Relaxed structures from a DFT study of these cases:
- a 2-atom Al cluster on TiN(111), with a full layer of F in the places of the next N
- a single Al adatom on TiN(111), with a full layer of F in the places of the next N
- a 3-atom Al cluster on TiN(111), with a full layer of F in the places of the next N
- a 4-atom Al cluster on TiN(111), with a full layer of F in the places of the next N
- a 5-atom Al cluster on TiN(111), with a full layer of F in the places of the next N
- a 6-atom Al cluster on TiN(111), with a full layer of F in the places of the next N

They can include metastable forms and reference structures, such as a clean host or a free molecule. Learned potentials proposed many of the starting structures, and made any amorphous part.

A slab (Al5F12N36O12Ti48), relaxed in r2SCAN+rVV10 with the first 48 atoms held:
113
Lattice="10.3475 0 0 -5.1737 8.9612 0 0 0 27.9" pbc="T T F"
O 1.725 0 2
O 6.898 0 2
O -0.862 1.494 2
O 4.311 1.494 2
O 1.725 2.987 2
O 6.898 2.987 2
O -0.862 4.481 2
O 4.311 4.481 2
O -3.449 5.974 2
O 1.725 5.974 2
O -0.862 7.468 2
O 4.311 7.468 2
Ti 3.449 0 2.95
Ti 8.623 0 2.95
Ti 0.862 1.494 2.95
Ti 6.036 1.494 2.95
Ti -1.725 2.987 2.95
Ti 3.449 2.987 2.95
Ti 0.862 4.481 2.95
Ti 6.036 4.481 2.95
Ti -1.725 5.974 2.95
Ti 3.449 5.974 2.95
Ti -4.312 7.468 2.95
Ti 0.862 7.468 2.95
N 0 0 4.17
N 5.174 0 4.17
N 2.587 1.494 4.17
N 7.761 1.494 4.17
N 0 2.987 4.17
N 5.174 2.987 4.17
N -2.587 4.481 4.17
N 2.587 4.481 4.17
N 0 5.974 4.17
N 5.174 5.974 4.17
N -2.587 7.468 4.17
N 2.587 7.468 4.17
Ti 1.725 0 5.389
Ti 6.898 0 5.389
Ti -0.862 1.494 5.389
Ti 4.311 1.494 5.389
Ti 1.725 2.987 5.389
Ti 6.898 2.987 5.389
Ti -0.862 4.481 5.389
Ti 4.311 4.481 5.389
Ti -3.449 5.974 5.389
Ti 1.725 5.974 5.389
Ti -0.862 7.468 5.389
Ti 4.311 7.468 5.389
N 3.448 0.004 6.625
N 0.866 1.494 6.625
N 6.037 1.494 6.635
N -1.727 2.991 6.624
N 3.449 2.983 6.624
N 0.862 4.481 6.635
N 6.039 4.481 6.625
N -1.727 5.975 6.625
N 3.447 5.974 6.625
N -4.312 7.468 6.635
N 0.866 7.467 6.625
N 3.447 8.958 6.624
Ti 10.337 0.01 7.866
Ti 2.588 1.495 7.873
Ti 7.773 1.493 7.872
Ti -0.009 2.978 7.866
Ti 5.168 2.998 7.872
Ti -2.582 4.486 7.867
Ti 2.597 4.473 7.873
Ti -0.011 5.982 7.874
Ti 5.163 5.967 7.874
Ti -2.577 7.474 7.874
Ti 2.592 7.466 7.868
Ti -0.005 8.951 7.871
N 9.484 1.494 9.023
N 4.31 4.481 9.025
N -0.864 7.468 9.025
N 1.725 0.018 9.115
N 4.295 1.495 9.1
N 1.726 2.971 9.11
N 6.916 2.997 9.109
N -0.876 4.485 9.102
N -3.442 5.965 9.1
N 1.73 5.983 9.105
N 4.297 7.465 9.103
N 1.742 8.952 9.105
Ti 8.647 0.042 10.168
Ti 0.818 1.499 10.169
Ti 6.021 1.49 10.172
Ti -1.696 2.946 10.17
Ti 3.485 3.04 10.182
Ti 0.864 4.494 10.164
Ti 5.97 4.48 10.181
Ti 3.487 5.92 10.183
Ti -1.691 6.027 10.181
Ti 6.038 7.447 10.162
Ti 0.795 7.479 10.182
Ti -1.682 8.911 10.183
F 2.569 1.495 11.377
F -2.58 4.474 11.371
F 2.594 7.477 11.371
F 5.188 0.019 11.467
F 7.751 1.496 11.467
F 5.189 2.972 11.459
F 2.552 4.478 11.462
F 0.017 5.948 11.465
F 5.191 6.004 11.471
F -2.621 7.473 11.46
F 0.027 3.052 11.723
F 5.209 8.898 11.716
Al -0.022 3.006 13.625
Al -5.166 8.945 13.614
Al 7.85 2.763 14.544
Al 7.884 0.164 14.563
Al -0.076 1.481 15.528

A slab (Al5F12N36O12Ti48), relaxed in r2SCAN+rVV10 with the first 48 atoms held:
113
Lattice="10.3475 0 0 -5.1737 8.9612 0 0 0 27.9" pbc="T T F"
O 1.725 0 2
O 6.898 0 2
O -0.862 1.494 2
O 4.311 1.494 2
O 1.725 2.987 2
O 6.898 2.987 2
O -0.862 4.481 2
O 4.311 4.481 2
O -3.449 5.974 2
O 1.725 5.974 2
O -0.862 7.468 2
O 4.311 7.468 2
Ti 3.449 0 2.95
Ti 8.623 0 2.95
Ti 0.862 1.494 2.95
Ti 6.036 1.494 2.95
Ti -1.725 2.987 2.95
Ti 3.449 2.987 2.95
Ti 0.862 4.481 2.95
Ti 6.036 4.481 2.95
Ti -1.725 5.974 2.95
Ti 3.449 5.974 2.95
Ti -4.312 7.468 2.95
Ti 0.862 7.468 2.95
N 0 0 4.17
N 5.174 0 4.17
N 2.587 1.494 4.17
N 7.761 1.494 4.17
N 0 2.987 4.17
N 5.174 2.987 4.17
N -2.587 4.481 4.17
N 2.587 4.481 4.17
N 0 5.974 4.17
N 5.174 5.974 4.17
N -2.587 7.468 4.17
N 2.587 7.468 4.17
Ti 1.725 0 5.389
Ti 6.898 0 5.389
Ti -0.862 1.494 5.389
Ti 4.311 1.494 5.389
Ti 1.725 2.987 5.389
Ti 6.898 2.987 5.389
Ti -0.862 4.481 5.389
Ti 4.311 4.481 5.389
Ti -3.449 5.974 5.389
Ti 1.725 5.974 5.389
Ti -0.862 7.468 5.389
Ti 4.311 7.468 5.389
N 8.621 0.006 6.624
N 0.867 1.5 6.624
N 6.038 1.501 6.628
N -1.724 2.994 6.626
N 3.446 2.987 6.626
N 0.858 4.48 6.625
N 6.031 4.48 6.63
N -1.723 5.966 6.625
N 3.447 5.975 6.624
N 0.867 7.459 6.62
N 6.035 7.463 6.629
N -1.728 8.956 6.626
Ti 0.007 0.009 7.843
Ti 0.011 8.949 7.832
Ti 2.593 1.487 7.871
Ti 7.767 1.507 7.875
Ti -0.004 2.977 7.883
Ti 5.165 2.995 7.885
Ti 2.584 4.481 7.852
Ti 7.743 4.481 7.865
Ti -0.005 5.981 7.881
Ti 5.165 5.966 7.885
Ti -2.583 7.451 7.869
Ti 2.594 7.48 7.868
N -0.871 4.479 9.05
N 1.724 0.009 9.085
N -0.856 1.504 9.071
N 4.302 1.492 9.074
N 1.724 2.989 9.066
N 6.913 2.992 9.11
N 4.312 4.479 9.08
N -3.441 5.968 9.102
N 1.729 5.983 9.062
N -0.863 7.455 9.064
N 4.295 7.456 9.083
N 1.727 8.957 9.08
Ti 8.652 0.029 10.163
Ti 0.842 1.546 10.222
Ti 6.014 1.479 10.15
Ti 3.415 3.038 10.212
Ti 0.856 4.493 10.205
Ti 6.048 4.482 10.227
Ti -1.702 5.948 10.248
Ti 3.419 5.917 10.209
Ti 0.837 7.433 10.195
Ti 6.017 7.476 10.153
Ti -1.696 8.933 10.159
Ti -1.689 3.002 10.255
F 5.187 0.038 11.425
F 2.638 1.402 11.39
F 7.665 1.372 11.39
F 5.182 2.918 11.414
F 5.151 6.034 11.424
F 2.639 7.541 11.417
F -2.688 7.6 11.387
F 5.184 8.913 11.423
Al 2.252 4.317 12.431
Al -0.104 5.833 12.397
Al -0.097 3.212 12.465
Al -2.317 4.505 12.554
F 1.504 3.013 13.477
F 6.683 4.501 13.541
F 0.751 6.861 13.635
F 2.851 5.378 13.718
Al 2.459 7.143 14.371

A slab (Al5F12N36O12Ti48, net moment 1 μB), relaxed in RPBE with the first 48 atoms held:
113
Lattice="10.3475 0 0 -5.1737 8.9612 0 0 0 27.9" pbc="T T F"
O 1.725 0 2
O 6.898 0 2
O -0.862 1.494 2
O 4.311 1.494 2
O 1.725 2.987 2
O 6.898 2.987 2
O -0.862 4.481 2
O 4.311 4.481 2
O -3.449 5.974 2
O 1.725 5.974 2
O -0.862 7.468 2
O 4.311 7.468 2
Ti 3.449 0 2.95
Ti 8.623 0 2.95
Ti 0.862 1.494 2.95
Ti 6.036 1.494 2.95
Ti -1.725 2.987 2.95
Ti 3.449 2.987 2.95
Ti 0.862 4.481 2.95
Ti 6.036 4.481 2.95
Ti -1.725 5.974 2.95
Ti 3.449 5.974 2.95
Ti -4.312 7.468 2.95
Ti 0.862 7.468 2.95
N 0 0 4.17
N 5.174 0 4.17
N 2.587 1.494 4.17
N 7.761 1.494 4.17
N 0 2.987 4.17
N 5.174 2.987 4.17
N -2.587 4.481 4.17
N 2.587 4.481 4.17
N 0 5.974 4.17
N 5.174 5.974 4.17
N -2.587 7.468 4.17
N 2.587 7.468 4.17
Ti 1.725 0 5.389
Ti 6.898 0 5.389
Ti -0.862 1.494 5.389
Ti 4.311 1.494 5.389
Ti 1.725 2.987 5.389
Ti 6.898 2.987 5.389
Ti -0.862 4.481 5.389
Ti 4.311 4.481 5.389
Ti -3.449 5.974 5.389
Ti 1.725 5.974 5.389
Ti -0.862 7.468 5.389
Ti 4.311 7.468 5.389
N 8.622 0.002 6.658
N 0.863 1.494 6.664
N 6.038 1.494 6.659
N 3.448 2.989 6.658
N 8.622 2.986 6.658
N 0.864 4.481 6.659
N 6.036 4.481 6.665
N -1.726 5.976 6.658
N 3.448 5.973 6.658
N -4.309 7.468 6.659
N 0.862 7.468 6.665
N -1.726 8.96 6.658
Ti 5.169 0.006 7.924
Ti 2.595 1.494 7.924
Ti 7.762 1.494 7.925
Ti -0.005 2.993 7.924
Ti 5.169 2.981 7.924
Ti -2.579 4.481 7.924
Ti 2.588 4.481 7.926
Ti -0.005 5.968 7.923
Ti 5.169 5.98 7.923
Ti -2.585 7.468 7.927
Ti 2.595 7.468 7.925
Ti 5.169 8.956 7.923
N 4.311 1.494 9.13
N -0.863 4.481 9.13
N 4.311 7.468 9.129
N 6.902 0.005 9.172
N 9.479 1.494 9.167
N 1.728 2.992 9.172
N 6.902 2.982 9.171
N 4.305 4.481 9.167
N -3.445 5.979 9.172
N 1.728 5.969 9.171
N -0.869 7.468 9.167
N -3.445 8.956 9.171
Ti 3.469 0.027 10.272
Ti 0.858 1.493 10.269
Ti 6.001 1.494 10.272
Ti -1.706 3.013 10.271
Ti 3.469 2.961 10.271
Ti 0.828 4.481 10.271
Ti 6.032 4.48 10.269
Ti -1.705 5.949 10.272
Ti 3.469 6 10.271
Ti 0.857 7.467 10.268
Ti 6.002 7.469 10.272
Ti 3.47 8.936 10.271
F 7.761 1.493 11.539
F 2.587 4.482 11.54
F -2.587 7.468 11.535
F 0.005 0.007 11.595
F 2.578 1.494 11.586
F 0.006 2.981 11.593
F 5.179 2.995 11.594
F 7.751 4.48 11.584
F 0.007 5.981 11.595
F 5.177 5.967 11.594
F 2.578 7.467 11.587
F 0.006 8.954 11.594
Al -0.019 5.788 15.736
Al 5.314 5.835 15.748
Al -2.527 5.591 16.069
Al -3.755 8.122 16.081
Al -1.251 8.098 16.074

A slab (Al5F12N36O12Ti48, net moment 0.9 μB), relaxed in PBEsol with the first 48 atoms held:
113
Lattice="10.3475 0 0 -5.1737 8.9612 0 0 0 27.9" pbc="T T F"
O 1.725 0 2
O 6.898 0 2
O -0.862 1.494 2
O 4.311 1.494 2
O 1.725 2.987 2
O 6.898 2.987 2
O -0.862 4.481 2
O 4.311 4.481 2
O -3.449 5.974 2
O 1.725 5.974 2
O -0.862 7.468 2
O 4.311 7.468 2
Ti 3.449 0 2.95
Ti 8.623 0 2.95
Ti 0.862 1.494 2.95
Ti 6.036 1.494 2.95
Ti -1.725 2.987 2.95
Ti 3.449 2.987 2.95
Ti 0.862 4.481 2.95
Ti 6.036 4.481 2.95
Ti -1.725 5.974 2.95
Ti 3.449 5.974 2.95
Ti -4.312 7.468 2.95
Ti 0.862 7.468 2.95
N 0 0 4.17
N 5.174 0 4.17
N 2.587 1.494 4.17
N 7.761 1.494 4.17
N 0 2.987 4.17
N 5.174 2.987 4.17
N -2.587 4.481 4.17
N 2.587 4.481 4.17
N 0 5.974 4.17
N 5.174 5.974 4.17
N -2.587 7.468 4.17
N 2.587 7.468 4.17
Ti 1.725 0 5.389
Ti 6.898 0 5.389
Ti -0.862 1.494 5.389
Ti 4.311 1.494 5.389
Ti 1.725 2.987 5.389
Ti 6.898 2.987 5.389
Ti -0.862 4.481 5.389
Ti 4.311 4.481 5.389
Ti -3.449 5.974 5.389
Ti 1.725 5.974 5.389
Ti -0.862 7.468 5.389
Ti 4.311 7.468 5.389
N 8.622 0.001 6.611
N 0.863 1.493 6.615
N 6.037 1.494 6.612
N 3.448 2.989 6.611
N 8.622 2.986 6.611
N 0.864 4.481 6.612
N 6.037 4.481 6.616
N -1.725 5.976 6.612
N 3.449 5.973 6.611
N -4.309 7.468 6.612
N 0.862 7.468 6.616
N -1.726 8.96 6.611
Ti 5.17 0.005 7.849
Ti 2.593 1.494 7.849
Ti 7.762 1.494 7.849
Ti -0.004 2.992 7.85
Ti 5.17 2.983 7.85
Ti 2.588 4.481 7.849
Ti 5.17 5.979 7.85
Ti 5.169 8.956 7.849
Ti -2.58 4.481 7.85
Ti -0.004 5.97 7.85
Ti -2.585 7.467 7.851
Ti 2.594 7.467 7.851
N 4.311 1.495 9.031
N -0.863 4.48 9.034
N 4.31 7.468 9.032
N 6.901 0.003 9.058
N 9.481 1.493 9.054
N 1.727 2.991 9.057
N 6.901 2.984 9.058
N 4.307 4.481 9.055
N -3.446 5.978 9.061
N 1.727 5.971 9.058
N -0.867 7.468 9.057
N -3.447 8.957 9.058
Ti 3.463 0.02 10.126
Ti 0.86 1.493 10.124
Ti 6.013 1.494 10.126
Ti -1.711 3.002 10.126
Ti 3.462 2.97 10.125
Ti 0.841 4.479 10.125
Ti 6.033 4.479 10.125
Ti -1.711 5.957 10.13
Ti 3.461 5.991 10.126
Ti 0.859 7.469 10.125
Ti 6.012 7.469 10.127
Ti 3.463 8.945 10.126
F -2.588 7.475 11.349
F 0.002 0.005 11.395
F 2.582 1.497 11.383
F 7.76 1.492 11.357
F 0.005 2.983 11.389
F 5.175 2.99 11.39
F 2.586 4.481 11.36
F 7.756 4.474 11.384
F 0.012 5.974 11.41
F 5.169 5.968 11.41
F 2.582 7.468 11.387
F 0.004 8.959 11.396
Al -0.045 5.806 14.5
Al 5.351 5.865 14.511
Al -2.523 5.621 14.861
Al -3.728 8.117 14.878
Al -1.257 8.088 14.872

A slab (Al5F12N36O12Ti48), relaxed in RPBE with the first 48 atoms held:
113
Lattice="10.3475 0 0 -5.1737 8.9612 0 0 0 27.9" pbc="T T F"
O 1.725 0 2
O 6.898 0 2
O -0.862 1.494 2
O 4.311 1.494 2
O 1.725 2.987 2
O 6.898 2.987 2
O -0.862 4.481 2
O 4.311 4.481 2
O -3.449 5.974 2
O 1.725 5.974 2
O -0.862 7.468 2
O 4.311 7.468 2
Ti 3.449 0 2.95
Ti 8.623 0 2.95
Ti 0.862 1.494 2.95
Ti 6.036 1.494 2.95
Ti -1.725 2.987 2.95
Ti 3.449 2.987 2.95
Ti 0.862 4.481 2.95
Ti 6.036 4.481 2.95
Ti -1.725 5.974 2.95
Ti 3.449 5.974 2.95
Ti -4.312 7.468 2.95
Ti 0.862 7.468 2.95
N 0 0 4.17
N 5.174 0 4.17
N 2.587 1.494 4.17
N 7.761 1.494 4.17
N 0 2.987 4.17
N 5.174 2.987 4.17
N -2.587 4.481 4.17
N 2.587 4.481 4.17
N 0 5.974 4.17
N 5.174 5.974 4.17
N -2.587 7.468 4.17
N 2.587 7.468 4.17
Ti 1.725 0 5.389
Ti 6.898 0 5.389
Ti -0.862 1.494 5.389
Ti 4.311 1.494 5.389
Ti 1.725 2.987 5.389
Ti 6.898 2.987 5.389
Ti -0.862 4.481 5.389
Ti 4.311 4.481 5.389
Ti -3.449 5.974 5.389
Ti 1.725 5.974 5.389
Ti -0.862 7.468 5.389
Ti 4.311 7.468 5.389
N 3.448 0 6.668
N 0.862 1.492 6.659
N 6.036 1.496 6.656
N -1.724 2.987 6.665
N 3.449 2.986 6.659
N 0.859 4.486 6.658
N 6.032 4.477 6.658
N -1.722 5.975 6.66
N 3.45 5.974 6.667
N -4.311 7.469 6.66
N 0.865 7.465 6.659
N 3.453 8.96 6.659
Ti 2.578 1.5 7.927
Ti 7.764 1.483 7.917
Ti 0.012 2.991 7.921
Ti 5.165 2.983 7.924
Ti 2.58 4.47 7.913
Ti 7.751 4.488 7.913
Ti -0.004 5.982 7.934
Ti 5.187 5.973 7.923
Ti -2.588 7.46 7.928
Ti 2.592 7.475 7.923
Ti -5.17 8.96 7.921
Ti 0.011 8.956 7.912
N 6.895 0.001 9.103
N 1.727 2.982 9.11
N 6.895 5.977 9.115
N 4.316 1.499 9.172
N 9.49 1.479 9.177
N 6.883 2.971 9.169
N -0.864 4.495 9.175
N 4.314 4.474 9.175
N 1.704 5.997 9.189
N -0.86 7.457 9.184
N 4.323 7.477 9.18
N -3.43 8.958 9.204
Ti 3.503 0.018 10.284
Ti 8.554 0 10.285
Ti 0.878 1.537 10.271
Ti 6.069 1.466 10.272
Ti -1.723 2.985 10.266
Ti 3.4 2.994 10.276
Ti 0.894 4.429 10.27
Ti 6.063 4.518 10.272
Ti -1.774 5.957 10.269
Ti 3.447 5.969 10.271
Ti 6.034 7.426 10.275
Ti 0.874 7.529 10.297
F 5.175 2.958 11.534
F -0.013 5.966 11.543
F -5.169 8.954 11.532
F 2.59 1.464 11.609
F 7.746 1.507 11.613
F -0.013 2.989 11.599
F 2.59 4.492 11.604
F 7.768 4.462 11.608
F 5.168 5.97 11.608
F 2.576 7.453 11.613
F -2.527 7.434 11.937
F -0.404 8.696 12.177
Al -1.469 7.968 13.51
Al -0.158 6.061 15.304
Al -3.774 7.256 15.3
Al -2.526 4.941 15.747
Al -1.426 8.277 15.932

A slab (Al5F12N36O12Ti48), relaxed in PBEsol with the first 48 atoms held:
113
Lattice="10.3475 0 0 -5.1737 8.9612 0 0 0 27.9" pbc="T T F"
O 1.725 0 2
O 6.898 0 2
O -0.862 1.494 2
O 4.311 1.494 2
O 1.725 2.987 2
O 6.898 2.987 2
O -0.862 4.481 2
O 4.311 4.481 2
O -3.449 5.974 2
O 1.725 5.974 2
O -0.862 7.468 2
O 4.311 7.468 2
Ti 3.449 0 2.95
Ti 8.623 0 2.95
Ti 0.862 1.494 2.95
Ti 6.036 1.494 2.95
Ti -1.725 2.987 2.95
Ti 3.449 2.987 2.95
Ti 0.862 4.481 2.95
Ti 6.036 4.481 2.95
Ti -1.725 5.974 2.95
Ti 3.449 5.974 2.95
Ti -4.312 7.468 2.95
Ti 0.862 7.468 2.95
N 0 0 4.17
N 5.174 0 4.17
N 2.587 1.494 4.17
N 7.761 1.494 4.17
N 0 2.987 4.17
N 5.174 2.987 4.17
N -2.587 4.481 4.17
N 2.587 4.481 4.17
N 0 5.974 4.17
N 5.174 5.974 4.17
N -2.587 7.468 4.17
N 2.587 7.468 4.17
Ti 1.725 0 5.389
Ti 6.898 0 5.389
Ti -0.862 1.494 5.389
Ti 4.311 1.494 5.389
Ti 1.725 2.987 5.389
Ti 6.898 2.987 5.389
Ti -0.862 4.481 5.389
Ti 4.311 4.481 5.389
Ti -3.449 5.974 5.389
Ti 1.725 5.974 5.389
Ti -0.862 7.468 5.389
Ti 4.311 7.468 5.389
N 3.449 -0.001 6.616
N 0.862 1.494 6.613
N 6.036 1.494 6.609
N -1.724 2.985 6.613
N 3.447 2.989 6.612
N 0.861 4.483 6.611
N 6.032 4.479 6.611
N -1.725 5.973 6.613
N 3.449 5.976 6.617
N -4.309 7.468 6.612
N 0.865 7.467 6.614
N 3.452 8.96 6.613
Ti 2.583 1.499 7.848
Ti 7.762 1.482 7.844
Ti 5.163 2.983 7.849
Ti 2.58 4.481 7.842
Ti 7.751 4.479 7.837
Ti 5.182 5.977 7.848
Ti -5.166 8.959 7.842
Ti 0.008 8.959 7.835
Ti 0.008 2.992 7.85
Ti -0.003 5.98 7.851
Ti -2.585 7.464 7.858
Ti 2.59 7.476 7.857
N 6.892 0.004 9.034
N 4.322 1.501 9.049
N 1.729 2.98 9.029
N 6.89 2.976 9.047
N -0.855 4.479 9.045
N 6.892 5.979 9.04
N -0.858 1.487 9.06
N 4.312 4.48 9.06
N 1.706 5.995 9.075
N -0.865 7.462 9.076
N 4.309 7.472 9.053
N -3.428 8.954 9.081
Ti 3.487 0.037 10.117
Ti 0.873 1.506 10.127
Ti 6.067 1.514 10.113
Ti -1.724 2.987 10.121
Ti 3.428 2.988 10.132
Ti 0.885 4.444 10.123
Ti 6.048 4.493 10.126
Ti -1.741 5.927 10.098
Ti 3.443 5.972 10.129
Ti 0.867 7.496 10.142
Ti 5.998 7.454 10.12
Ti 3.42 8.959 10.135
F 2.594 1.472 11.409
F 7.749 1.498 11.399
F -0.006 2.983 11.385
F 5.177 2.971 11.37
F -2.578 4.479 11.433
F 2.588 4.482 11.395
F -0.029 5.955 11.391
F 5.175 5.972 11.396
F 2.575 7.466 11.405
F 5.174 8.957 11.372
F -2.54 7.422 11.591
F -0.401 8.588 11.876
Al -1.41 7.732 13.176
Al -2.435 4.351 14.263
Al -0.093 5.523 14.403
Al -3.691 6.637 14.568
Al -1.412 7.459 15.569

A slab (Al6F12N36O12Ti48, net moment 0.9 μB), relaxed in r2SCAN+rVV10 with the first 48 atoms held:
114
Lattice="10.3475 0 0 -5.1737 8.9612 0 0 0 27.9" pbc="T T F"
O 1.725 0 2
O 6.898 0 2
O -0.862 1.494 2
O 4.311 1.494 2
O 1.725 2.987 2
O 6.898 2.987 2
O -0.862 4.481 2
O 4.311 4.481 2
O -3.449 5.974 2
O 1.725 5.974 2
O -0.862 7.468 2
O 4.311 7.468 2
Ti 3.449 0 2.95
Ti 8.623 0 2.95
Ti 0.862 1.494 2.95
Ti 6.036 1.494 2.95
Ti -1.725 2.987 2.95
Ti 3.449 2.987 2.95
Ti 0.862 4.481 2.95
Ti 6.036 4.481 2.95
Ti -1.725 5.974 2.95
Ti 3.449 5.974 2.95
Ti -4.312 7.468 2.95
Ti 0.862 7.468 2.95
N 0 0 4.17
N 5.174 0 4.17
N 2.587 1.494 4.17
N 7.761 1.494 4.17
N 0 2.987 4.17
N 5.174 2.987 4.17
N -2.587 4.481 4.17
N 2.587 4.481 4.17
N 0 5.974 4.17
N 5.174 5.974 4.17
N -2.587 7.468 4.17
N 2.587 7.468 4.17
Ti 1.725 0 5.389
Ti 6.898 0 5.389
Ti -0.862 1.494 5.389
Ti 4.311 1.494 5.389
Ti 1.725 2.987 5.389
Ti 6.898 2.987 5.389
Ti -0.862 4.481 5.389
Ti 4.311 4.481 5.389
Ti -3.449 5.974 5.389
Ti 1.725 5.974 5.389
Ti -0.862 7.468 5.389
Ti 4.311 7.468 5.389
N 3.449 -0.001 6.624
N 8.623 0.001 6.625
N 0.862 1.494 6.626
N 6.037 1.494 6.624
N -1.725 2.987 6.624
N 3.449 2.988 6.625
N 0.863 4.481 6.623
N 6.035 4.481 6.626
N -1.725 5.975 6.624
N 3.449 5.973 6.624
N -4.311 7.467 6.623
N 0.862 7.468 6.626
Ti 5.174 0.005 7.874
Ti 2.59 1.494 7.875
Ti 7.759 1.494 7.875
Ti 0 2.991 7.872
Ti 5.173 2.983 7.873
Ti -2.585 4.481 7.874
Ti 2.584 4.481 7.874
Ti -0.001 5.971 7.874
Ti 5.173 5.979 7.876
Ti -2.59 7.468 7.872
Ti 2.59 7.468 7.873
Ti 5.174 8.957 7.873
N 6.9 0.003 9.085
N 4.312 1.493 9.075
N 9.482 1.494 9.088
N 1.724 2.991 9.081
N 6.899 2.985 9.083
N -0.86 4.485 9.071
N 4.309 4.479 9.09
N -3.45 5.98 9.084
N 1.726 5.969 9.082
N -0.864 7.468 9.088
N 4.313 7.466 9.073
N -3.451 8.958 9.081
Ti 3.447 0.008 10.165
Ti 0.866 1.496 10.163
Ti 6.025 1.495 10.17
Ti -1.72 3.007 10.166
Ti 3.448 2.976 10.169
Ti 0.853 4.48 10.171
Ti 6.045 4.483 10.169
Ti -1.724 5.962 10.172
Ti 3.451 5.986 10.171
Ti 0.871 7.463 10.166
Ti 6.027 7.468 10.173
Ti 3.453 8.946 10.166
F 7.775 1.5 11.399
F 0.002 2.976 11.432
F 5.167 2.999 11.431
F 2.588 4.48 11.413
F 7.759 4.48 11.437
F 0.001 5.976 11.424
F 5.174 5.971 11.427
F -2.588 7.473 11.417
F 2.587 7.466 11.441
F -0.007 8.947 11.417
F 0.005 0.019 11.453
F 2.578 1.485 11.457
Al -0.123 0.788 14.375
Al 2.832 1.099 14.386
Al 4.846 2.732 14.495
Al 5.44 0.127 14.619
Al 7.316 2.033 14.578
Al 2.811 8.457 14.589

A slab (Al6F12N36O12Ti48), relaxed in r2SCAN+rVV10 with the first 48 atoms held:
114
Lattice="10.3475 0 0 -5.1737 8.9612 0 0 0 27.9" pbc="T T F"
O 1.725 0 2
O 6.898 0 2
O -0.862 1.494 2
O 4.311 1.494 2
O 1.725 2.987 2
O 6.898 2.987 2
O -0.862 4.481 2
O 4.311 4.481 2
O -3.449 5.974 2
O 1.725 5.974 2
O -0.862 7.468 2
O 4.311 7.468 2
Ti 3.449 0 2.95
Ti 8.623 0 2.95
Ti 0.862 1.494 2.95
Ti 6.036 1.494 2.95
Ti -1.725 2.987 2.95
Ti 3.449 2.987 2.95
Ti 0.862 4.481 2.95
Ti 6.036 4.481 2.95
Ti -1.725 5.974 2.95
Ti 3.449 5.974 2.95
Ti -4.312 7.468 2.95
Ti 0.862 7.468 2.95
N 0 0 4.17
N 5.174 0 4.17
N 2.587 1.494 4.17
N 7.761 1.494 4.17
N 0 2.987 4.17
N 5.174 2.987 4.17
N -2.587 4.481 4.17
N 2.587 4.481 4.17
N 0 5.974 4.17
N 5.174 5.974 4.17
N -2.587 7.468 4.17
N 2.587 7.468 4.17
Ti 1.725 0 5.389
Ti 6.898 0 5.389
Ti -0.862 1.494 5.389
Ti 4.311 1.494 5.389
Ti 1.725 2.987 5.389
Ti 6.898 2.987 5.389
Ti -0.862 4.481 5.389
Ti 4.311 4.481 5.389
Ti -3.449 5.974 5.389
Ti 1.725 5.974 5.389
Ti -0.862 7.468 5.389
Ti 4.311 7.468 5.389
N 3.448 0.003 6.623
N 8.622 -0.001 6.622
N 0.866 1.494 6.623
N 6.037 1.495 6.632
N -1.726 2.991 6.624
N 3.448 2.986 6.622
N 0.863 4.482 6.632
N 6.04 4.482 6.624
N -1.725 5.973 6.622
N 3.449 5.978 6.624
N -4.311 7.469 6.632
N 0.866 7.468 6.624
Ti -0.006 0.009 7.873
Ti 2.588 1.496 7.87
Ti 7.772 1.493 7.874
Ti -0.006 2.979 7.87
Ti 5.168 2.998 7.871
Ti -2.585 4.483 7.872
Ti 2.598 4.481 7.873
Ti -0.007 5.984 7.874
Ti 5.169 5.966 7.873
Ti -2.575 7.466 7.871
Ti 2.588 7.471 7.868
Ti -0.005 8.953 7.872
N 9.482 1.493 9.041
N 4.312 4.483 9.042
N -0.861 7.465 9.042
N 1.73 0.01 9.099
N 4.301 1.495 9.094
N 1.731 2.979 9.094
N 6.904 2.997 9.101
N -0.873 4.482 9.096
N -3.443 5.966 9.096
N 1.73 5.983 9.1
N 4.301 7.47 9.095
N 1.731 8.953 9.095
Ti 8.644 0.038 10.175
Ti 0.813 1.498 10.17
Ti 6.035 1.489 10.168
Ti -1.698 2.95 10.177
Ti 3.473 3.029 10.17
Ti 0.861 4.479 10.168
Ti 5.991 4.487 10.177
Ti 3.477 5.938 10.176
Ti -1.701 6.011 10.176
Ti 0.817 7.472 10.176
Ti 6.032 7.465 10.168
Ti -1.695 8.922 10.17
F 2.587 1.495 11.348
F 7.744 1.497 11.443
F -2.586 4.482 11.371
F 2.572 4.484 11.445
F 0.011 5.962 11.443
F 2.588 7.469 11.374
F -5.164 8.95 11.446
F 5.183 0.015 11.453
F 0.011 3.002 11.47
F 5.183 2.975 11.461
F 5.183 5.991 11.451
F -2.602 7.473 11.461
Al 5.283 3.039 14.418
Al -0.104 3.055 14.41
Al -2.571 7.357 14.417
Al 1.305 0.759 14.62
Al 3.872 0.759 14.628
Al 2.587 2.982 14.621
